{"formula": "clean α-Al2O3(0001)", "case": "Cl atom (bonded to Al of the surface) of reacted SiMeCl3 (split into CH3Cl2Si (on Al and O) and Cl (on Al)), coverage 0.73 per nm²", "xc": "HSE06 ΔSCF on r²SCAN+rVV10 geometries", "remark": "not checked against measurements; other products may be lower", "core-level Cl 2p3/2 binding-energy shift (relative to Cl bonded to Si in gaseous SiMeCl3) [eV]": -3.30}
{"formula": "α-cristobalite SiO2(101) with 4.9 Q³ silanols/nm²", "case": "Cl atom (bonded to Al; accepting an H bond from O; one of 2 alike) of intact adsorbed AlMeCl2, coverage 0.61 per nm²", "xc": "PBEsol ΔSCF on r²SCAN+rVV10 geometries", "remark": "not checked against measurements", "core-level Cl 2p3/2 binding-energy shift (relative to Cl bonded to Al in gaseous AlMeCl2) [eV]": -1.11}
{"formula": "Ir(111) slab with a p(2×2) array of O adatoms in threefold fcc positions (¼ monolayer)", "case": "Cl atom (bonded to Ta; Cl-Ta 2.34 Å) of intact adsorbed TaCl5, coverage 0.98 per nm²", "xc": "RPBE ΔSCF on r²SCAN+rVV10 geometries", "remark": "not checked against measurements; at best metastable, as a reacted form is lower; a bond of the surface opens", "core-level Cl 2p3/2 binding-energy shift (relative to Cl bonded to Ta in gaseous TaCl5, 2.27 Å from its heavy neighbour, after adding the adsorbate-free surface's work function) [eV]": -3.07}
{"formula": "a-HfO2 functionalized with OH at 6.7 groups/nm²", "case": "Cl atom (bonded to B; accepting an H bond from O; one of 2 alike) of intact adsorbed BCl3, coverage 0.84 per nm²", "xc": "PBEsol ΔSCF on r²SCAN+rVV10 geometries", "remark": "not checked against measurements; one small patch, and a learned potential made the glass; a bond of the surface opens", "core-level Cl 2p3/2 binding-energy shift (relative to Cl bonded to B in gaseous BCl3) [eV]": -2.91}
{"formula": "Si(110) surface with each outermost Si atom capped by one H atom", "case": "Cl atom (in ClMoO2; bonded to Mo) of the adsorbed product of the step Si-H* + MoO2Cl2 → Si-MoO2Cl* + HCl, coverage 0.80 per nm²", "xc": "r²SCAN ΔSCF on r²SCAN+rVV10 geometries", "remark": "not checked against measurements; the product may have lower forms; less sure, as electrons probably drifted into a level that the hole pulls down", "core-level Cl 2p3/2 binding-energy shift (relative to Cl bonded to Mo in gaseous MoO2Cl2) [eV]": -2.58, "final-state (screening) part of the Cl 2p3/2 shift (relative to Cl bonded to Mo in gaseous MoO2Cl2) [eV]": -1.88}